Simulation summary

According to scalar-relativistic r²SCAN, an isolated pair of neutral Cl and Sr atoms (lowest electronic state found, the interaction energy over the bare nuclei's repulsion) (remark: not checked against measurements) has a screening function of the repulsive pair potential at 0.2 Å of 0.253, a screening function of the repulsive pair potential at 0.25 Å of 0.193, a screening function of the repulsive pair potential at 0.3 Å of 0.151, a screening function of the repulsive pair potential at 0.35 Å of 0.122, a screening function of the repulsive pair potential at 0.4 Å of 0.101 and a screening function of the repulsive pair potential at 0.45 Å of 0.0823. According to HSE06 + Boltzmann transport with a constant relaxation time, HfCo6Ge6 (P6/mmm) (r2SCAN structure) (remark: the same calculation in r2SCAN missed its lab check on Hall coefficients for a constant mean free path; so anisotropic that a polycrystal's value can lie far from the mean) has a low-field Hall coefficient R_0 for H ∥ a at T = 295 K of 2.30 ×10⁻¹⁰ m³/C, a low-field ordinary Hall coefficient R_H at 295 K for B ∥ c of 5.42 ×10⁻¹⁰ m³/C and a direction-averaged ordinary low-field Hall coefficient R_H at 295 K (negative for electrons) of 3.34 ×10⁻¹⁰ m³/C. At the HSE06 ΔSCF on r²SCAN+rVV10 geometries level, a C atom (bonded to H and 2 N; C-N 1.33 Å) of intact adsorbed 1,2,4-triazole on hydroxylated (-111) surface of monoclinic HfO2 with 2.3 terminal and 2.3 bridging OH groups per nm² (adsorption density 0.76 nm⁻²) (remark: not checked against measurements) shows a core-level C 1s binding-energy shift (relative to C bonded to H and 2 N in gaseous triazole, 1.32 and 1.34 Å from its heavy neighbours) of -0.63 eV. At the r²SCAN+rVV10 level, 4H-SiC(0001), with one H on each top Si atom, after adsorbing 6.1 HCl per nm² (cell area 0.98 nm²) (remark: a rebuilt layer, which a real surface needn't reach; from a provisional projection; on the hexagonally stacked one of this polytype's two terraces) shows an avg. ICOHP(Si–C) before modification (intact back bonds, lifted surface Si bound to 2 added Cl) of -7.02 eV and a mean ICOHP per surviving Si–C back bond on the modified surface (lifted surface Si bonded to 2 of the added Cl atoms) of -7.06 eV. At the r²SCAN-D4//PBE0-D3(BJ) level, the gas-phase reaction MoO2F → MoO2 + F shows a ΔH_r(T = 298 K) of 576.8 kJ mol⁻¹. At the r²SCAN+rVV10 level, NF3 on clean Ge(100)-p(2×2) with buckled dimers (not dissociated, surface concentration 0.78E14 cm-2) (remark: at best metastable, as a reacted form is lower in r2SCAN+rVV10) shows a shortest bond length between an N atom of the adsorbate and an Ge atom of the surface of 2.57 angstrom and a largest change in F-N bond length on adsorption of -0.010 angstrom. According to DD-r²SCAN, a N interstitial adjacent to the H interstitial in hexagonal GaN (ground-state structure at each charge state q) (remark: the pair may not be bound; not checked against measurements) has an E(2+/1+) - E_VBM of 0.11 eV, a ∂(ε(+2/+1) − E_VBM)/∂P of -10 meV/GPa and a rate of change with pressure of E_C − E_T for the (+2/+1) level of 48 meV/GPa. At the LAK on r²SCAN geometries level, an O atom (bonded to 1 In and 3 Zn; 2.74 Å from the defect) at interstitial H (charge -1; as H on metal; nearest metals In at 1.9 Å, In at 2.0 Å, Zn at 3.3 Å, Zn at 3.3 Å and Ga at 3.3 Å) in amorphous-phase InGaZnO4 (remark: such values missed their lab check; a learned potential made the glass; usually not the lowest form at this charge) shows a ¹⁷O quadrupole coupling C_Q (eQV_zz/h) of 1.63 MHz.